Simulation summary

diamond (Fd-3m) with Si on 3.12% of the C sites (5.5×10²¹ cm⁻³), periodic array of neutral dopants, at the undoped r2SCAN lattice by DFT (r2SCAN) (remark: not checked against measurements) => computed lattice-strain component of ΔEg upon doping -0.117 eV